When Sr2HfZrO6 (Fm-3m) (under 5 GPa) is calculated with PBEsol, the unit cell dimension a is 8.163 angstrom, the density is 6.606 g/cm³ and the average distance from each atom to its closest neighbor is 2.209 angstrom.